[r2SCAN meta-GGA] tetragonal Rb2BaBi2O7 [I4/mmm, #139]: electric field gradient V_zz at Rb = 1.77 ×10²¹ V/m², EFG asymmetry (Rb) = 0.00, unsigned quadrupole coupling constant (QCC) of Rb = 5.73 MHz, highest NQR transition frequency for Rb = 2.86 MHz, electric field gradient V_zz at Ba = -1.65 ×10²¹ V/m², EFG asymmetry (Ba) = 0.00
[r2SCAN meta-GGA] orthorhombic TaNiRuRh [Pmmm, #47]: Ni atomic magnetic moment μ(Ni) = 0.10 μB, Ru atomic magnetic moment μ(Ru) = 0.05 μB, Rh atomic magnetic moment μ(Rh) = 0.06 μB
[r2SCAN meta-GGA] monoclinic LiMnAlH6 [P21/c, #14]: number of 3d electrons per manganese atom in filled states = 6.1, mean energy of the filled manganese 3d states measured from the valence band edge = -1.58 eV, number of 3p electrons per aluminum atom in filled states = 1.9, mean energy of the filled aluminum 3p states measured from the valence band edge = -5.14 eV, number of 1s electrons per hydrogen atom in filled states = 1.2, mean energy of the filled hydrogen 1s states measured from the valence band edge = -4.74 eV
[r2SCAN meta-GGA] hexagonal Y2Pt7Ga12 [P-6, #174]: calculated energy band gap = 0.00 eV
[r2SCAN meta-GGA] monoclinic NiCoAs2S2 [P21, #4]: shortest As–S bond length = 2.28 Å, shortest Co–S bond length = 2.29 Å, shortest Ni–S bond length = 2.34 Å
[HSE06 hybrid DFT] trigonal Mg2CdP2 [P3m1, #156]: calculated minimum direct energy gap = 1.67 eV, calculated band gap with SOC = 1.41 eV
[r2SCAN meta-GGA] orthorhombic NaCuS2 [Pnnm, #58]: energy above the convex hull = 33 meV per atom, cohesive energy (E_coh) = 3.35 eV/atom, calculated density = 3.18 g cm⁻³
[r2SCAN meta-GGA] monoclinic PdAuGa2 [P21/m, #11]: imaginary part of the interband dielectric function at 0.5 eV = 60, imaginary part of the interband dielectric function at 0.75 eV = 39, imaginary part of the interband dielectric function at 1 eV = 31, imaginary part of the interband dielectric function at 1.25 eV = 23, imaginary part of the interband dielectric function at 1.5 eV = 27, imaginary part of the interband dielectric function at 2 eV = 28
[HSE06 hybrid DFT] Tl2GeCl4 [I4/mmm]: calculated minimum direct energy gap = 1.95 eV, calculated band gap with SOC = 1.87 eV, calculated minimum direct band gap with spin-orbit coupling = 1.87 eV
[r2SCAN meta-GGA] BaBiO2I [Cmcm]: number of 5p electrons per barium atom in filled states = 5.9, mean energy of the filled barium 5p states measured from the valence band edge = -10.99 eV, number of 6s electrons per bismuth atom in filled states = 1.7, mean energy of the filled bismuth 6s states measured from the valence band edge = -8.24 eV, number of 6p electrons per bismuth atom in filled states = 1.5, mean energy of the filled bismuth 6p states measured from the valence band edge = -2.97 eV
[r2SCAN meta-GGA] orthorhombic Ni2InP [Pmmn, #59]: elastic modulus c11 = 205 GPa, elastic modulus c12 = 117 GPa, elastic modulus c13 = 100 GPa, elastic modulus c22 = 169 GPa, elastic modulus c23 = 101 GPa, elastic modulus c33 = 172 GPa
[r2SCAN+rVV10] AgZr2Se4 [Fd-3m]: mean Ag Bader volume = 22.8 Å^3, mean Zr Bader volume = 14.1 Å^3, mean Se Bader volume = 30.7 Å^3